Computed values

compound & case & method & remark & vertical level above valence band of 4H-SiC (charge 0 to -1) [eV] & relaxation energy after the vertical transition (charge 0 to -1) [eV] & vertical level above valence band of 4H-SiC (charge -1 to 0) [eV] & relaxation energy after the vertical transition (charge -1 to 0) [eV] & mass-weighted displacement ΔQ between the charge states (0/-1) [amu^½ Å] \\
\hline
H_i near SiO2 on polar-face 4H-SiC (model 3) & 1.2 Å into the amorphous SiO2 from interface 1, the Si face, (0001), of 4H-SiC against SiO2, bonded to 1 C at charge +1, bonded to 1 Si at charge -1 & DFT-HSE06 & one site in one model; this method missed its lab check; includes rebonding & 3.51 & 0.79 & 1.71 & 1.01 & 2.6 \\